{"formula": "FeSi", "sg": "Pm-3m", "case": "at 6 GPa", "xc": "AM05", "electronic density of states near the Fermi level (within about 0.2 eV) [states/eV per atom]": 0.359, "Fermi-surface average of vF [10⁵ m/s]": 1.962}
{"formula": "Na3N", "sg": "Pm-3m", "xc": "PBEsol", "electronic density of states near the Fermi level (within about 0.2 eV) [states/eV per atom]": 0.700, "Fermi-surface average of vF [10⁵ m/s]": 1.274}
{"formula": "LaMg2Sr", "sg": "P4/mmm", "xc": "HSE06", "electronic density of states near the Fermi level (within about 0.2 eV) [states/eV per atom]": 0.719}
{"formula": "TaNi2", "sg": "Fd-3m", "xc": "r2SCAN+rVV10", "electronic density of states near the Fermi level (within about 0.2 eV) [states/eV per atom]": 1.383}